DFT results

HSE06 gives Fe in an interstitial position in tetragonal perovskite TiPbO3 (remark: further charges may be stable) a (3+/2+) triple donor level above the valence band of 1.36 eV, a (3+/2+) triple donor level below the conduction band of 1.76 eV, a (2+/+) double donor level above the valence band of 2.64 eV, a (2+/+) double donor level below the conduction band of 0.48 eV, a (+/0) donor level above the valence band of 3.04 eV and a (+/0) donor level below the conduction band of 0.08 eV.